We ran PBEsol on r²SCAN geometries on Al on W's site (0.6 Å outside the electrode's outer plane that the polarization points towards; nearest its centre are Al at 0.0 Å, O at 1.8 Å and O at 1.8 Å) in a stack of orthorhombic Hf0.5Zr0.5O2 between W(001) electrodes with 6.0 more O per nm² (remark: atoms' shifts narrowly missed their lab check; one small model of the interface; the stack has a lower, rebuilt form) and found that its defect-induced chemical shift of the oxygen 1s binding energy (initial state, one atom, lower-valued of 2 environments at 1.8 Å from the defect centre) is -0.59 eV, its initial-state ΔBE(O 1s) due to the defect (single atom, higher ΔBE of 2 site types 1.8 Å from defect center) is -0.41 eV, its defect-induced initial-state O 1s core-level shift for one atom 1.9 Å from the defect center is 0.32 eV, its defect-induced initial-state W 4f core-level shift for one atom 2.7 Å from the defect center is -0.01 eV, its defect-induced chemical shift of the tungsten 4f binding energy (initial state, one atom, lower-valued of 2 environments at 2.9 Å from the defect centre) is 0.02 eV and its initial-state ΔBE(W 4f) due to the defect (single atom, higher ΔBE of 2 site types 2.9 Å from defect center) is 0.08 eV.
We ran r2SCAN on Ni$_{2}$Al$_{3}$ (P-3m1) (D5₁₃, tension along [0001] with the transverse and shear stresses relaxed to zero) and found that its [2-1-10] lateral strain at a longitudinal tensile strain of 15% is -2.9 %, its [2-1-10] lateral strain at a longitudinal tensile strain of 17.5% is -3.3 %, its [2-1-10] lateral strain at a longitudinal tensile strain of 20% is -3.7 %, its [2-1-10] lateral strain at a longitudinal tensile strain of 22.5% is -4.1 % and its [2-1-10] lateral strain at a longitudinal tensile strain of 25% is -4.5 %.